Simulation summary

Q: What does TM give for Cd4MgSe2Te3 (space group No. 8) (remark: doubtful: it includes the strain energy of another functional's geometry)?
A: The formation energy is -0.51 eV atom⁻¹.

Task: estimate the SevenNet-0+D3(BJ) (machine-learned potential) result for PtS6Sn2 (space group No. 12).
Answer: formation energy -0.49 eV atom⁻¹

Task: estimate the DFT-PBEsol result for Ba3Sn2SrTe6 (space group No. 1).
Answer: formation energy -1.23 eV atom⁻¹

Q: What does PET-OMat-S (machine-learned potential) give for Nb4Ru3V (space group No. 65)?
A: The formation energy is -0.21 eV atom⁻¹.